crystal, symmetry, system, functional, result
CaAgRhH6, "F-43m, #216", -0.75% uniaxial strain parallel to [001], r²SCAN, E_strain 0.123 meV atom⁻¹; uniaxial stress σ (positive in tension) -0.555 GPa
Ba2AlGa3O8, "P1, #1", -, HSE06, compression modulus 79 GPa